Formula, Space group, System, Method, Volume [Å³ per atom]
Sc2GeTe, P63/mmc, no spin, r²SCAN+rVV10, 23